Formula	Space group	Method	Incompressibility [GPa]	experiment
Ir2Te5	P-1	r2SCAN	77	-
Cu3Ag6Zn2Si2	I-43m	r2SCAN	101	-
TaW2GeSi5	C2	r2SCAN	214	-
MgPdAs	I4/mmm	r2SCAN	85	-
Ba6Gd2Te3O18	R-3m	r2SCAN	111	-
NdBiTe	P4/nmm	r2SCAN+rVV10	61	-
Al7Si2P7	R3m	r2SCAN	89	-
alpha-silver orthovanadate	-	r2SCAN+U	71	-
Ca2AgO3	C2/c	r2SCAN	112	-
BaLa2Hf(BO3)4	P-1	r2SCAN	95	-
BaCr2Si2O7	Pnma	r2SCAN+U	90	-
Ca6N3IBr2	P-3m1	r2SCAN	59	-
rock-salt lanthanum phosphide	-	r2SCAN	76	bulk modulus = 67 GPa
Lu6RhN4	I4/mmm	r2SCAN	149	-
Cu2ScO4	C2/c	r2SCAN+U	185	-
In2ThO4	P4/mmm	r2SCAN	125	-
ZnAlNOF6	C2/m	r2SCAN	54	-
TmZr2Te3	P-62m	r2SCAN+rVV10	91	-
OsBeGe	P4/nmm	r2SCAN	210	-
CdV4O11	Cmcm	r2SCAN	40	-
ZnIn2Se3	R3m	r2SCAN	27	-
Zr3MnFe8	R3m	r2SCAN	142	-
Ba2InTaS6	P21/c	r2SCAN	71	-
Co7Ni8Ga	Pmm2	r2SCAN	212	-